LaNi4Ga [Cmmm, no. 65], double counting: fixed, kelvin: 600
functional: PBEsol+DMFT at 600 K with a fixed double counting, paramagnetic
paramagnet's gap by DMFT: 0.0 eV
mass enhancement by DMFT: 1.3
electronic heat capacity coefficient γ by DMFT, per formula unit: 6.3 mJ/(mol K²)
paramagnet's largest lasting local moment along one axis by DMFT: 0.1 μB
largest instantaneous local moment along one axis by DMFT: 1.01 μB